Simulation summary

We ran r2SCAN on SrAuSn2 [P21/m] and found that its elastic constant C11 is 67.6 GPa, its elastic constant C12 is 38.6 GPa, its elastic constant C13 is 36.4 GPa, its elastic constant C22 is 85.0 GPa, its elastic constant C23 is 48.3 GPa and its elastic constant C33 is 108 GPa.
When Sc3Zr3FeTe2 [P-62m] is calculated with r2SCAN, the modulus of the zirconium nuclear quadrupole coupling e²Qq/h is 21.9 MHz, the maximum zirconium nuclear quadrupole resonance (NQR) frequency is 6.46 MHz, the main component V_zz of the EFG tensor at Fe is 1.40 ×10²¹ V/m², the asymmetry parameter η of the Fe EFG tensor is 0.00, the main component V_zz of the EFG tensor at Te is -9.34 ×10²¹ V/m² and the asymmetry parameter η of the Te EFG tensor is 0.00.
When TlGd(SeO4)2 [P-3m1] is calculated with r2SCAN + SOC, the spin part of the magnetisation is 0.36 T.
When Co3VSe4 [R3m] is calculated with r2SCAN, the ΔH_f is -0.5 eV atom⁻¹.
When Mg2CrNb2O8 [C2/c] is calculated with r2SCAN+U, the volume is 11 Å^3/atom.
We ran r2SCAN on Ca4RhSb [C2/c] and found that its total magnetic moment per atom is 0.0 μB/atom.
We ran r2SCAN+U on BiCu3O4 [Pm-3n] and found that its density of states at the Fermi level with spin-orbit coupling is 0.23 per eV per atom.
We ran r2SCAN on La5Pd5Ag2 [C2/m] and found that its La 5d orbital occupancy per atom is 2.1, its centre of gravity of the occupied La 5d states with respect to the Fermi energy is -2.18 eV, its La 4f orbital occupancy per atom is 0.2, its centre of gravity of the occupied La 4f states with respect to the Fermi energy is -2.26 eV, its Pd 4d orbital occupancy per atom is 9.3 and its centre of gravity of the occupied Pd 4d states with respect to the Fermi energy is -3.22 eV.
When Ba5Nb2O10 [Cmc21] is calculated with r2SCAN, the electron effective mass along c is 0.94 m_e, the a-axis electron effective mass is 1.0 m_e and the effective mass of electrons along the crystallographic b axis is 2.2 m_e.
When CoMn2SiO4 [Cm] is calculated with r2SCAN+U, the K_0 is 105 GPa.
When CsK2In3F12 [R-3m] is calculated with r2SCAN, the convex hull distance ΔE_hull is 51 meV atom⁻¹, the E_coh per atom is 4.01 eV atom⁻¹ and the density is 3.72 g/cm³.
When SrZrO3 [Imma] is calculated with r2SCAN, the electron effective mass m_n* (density of states) is 0.86 m_e, the 300 K effective density of conduction-band states N_C is 2e+19 cm^-3, the E_CB2 − E_CB1 is 0.16 eV, the hole effective mass is 2.5 m_e, the m_dh* is 5.0 m_e and the N_V (300 K) is 2.8e+20 cm^-3.